Simulation summary

gaseous WOF, name: fluorooxotungsten; ωB97M-V//ωB97X-D3(BJ); contribution of tungsten 6s atomic orbitals to the molecular orbital that loses an electron on vertical ionization 52 %; contribution of tungsten 5d atomic orbitals to the molecular orbital that loses an electron on vertical ionization 32 %; contribution of oxygen 2p atomic orbitals to the molecular orbital that loses an electron on vertical ionization 9 %; weight of the vertical-ionisation hole orbital outside the span of the occupied free-atom shells 5 %; RMS radius of the orbital vacated by vertical ionization 1.6 Å